We ran PET-OMat-S (machine-learned potential) on Cu₂Ag₅ (C2/m, monoclinic) (fixed Pt₂Ag₅ cell) and found that its lowest zone-center optical phonon frequency (negative if imaginary) is 53.58 cm^-1.

We ran r2SCAN+D3(BJ) on Cd2Sc3InO8 (R-3m) (-3.6% biaxial strain in the (0001) plane) and found that its lowest zone-center optical phonon frequency (negative if imaginary) is 86.62 cm^-1, its ε∞ (isotropic average) is 4.206, its polarization-averaged long-wavelength refractive index is 2.051 and its birefringence Δn (ne − no) is 0.072.